Si–Si bond cleavage by water in the Si cluster model SiH2(OH)-SiH3 in the aqueous phase, extra explicit H2O: 3, medium: pure water, mechanism: direct with no adduct
functional: r2SCAN-D4/SMD//B3LYP-D4
remark: this method missed its lab check
Gibbs free energy of the reactant complex relative to the separated reactants at 25 °C: 9.2 kJ/mol
Gibbs free energy of TS1 (Si–O formation, Si–Si cleavage and H transfer) relative to the separated reactants at 25 °C: 98.8 kJ/mol
ΔG(separated reactants → intermediate) at 25 °C, with the bond cleaved and a new substituent on the central atom: 69.1 kJ/mol
free energy of the product complex with respect to the isolated reactants at 25 °C: -88.9 kJ/mol